Calculated properties

Within Stillinger-Weber (force field), ordered ZnSe₀.₂₅Te₀.₇₅ (space group R3m, #160) (-1.5% uniaxial strain along [0001]) is found to have an energy difference ΔE with respect to the unstrained lattice of 1.474 meV per atom and a uniaxial stress (tension positive) of -1.139 GPa.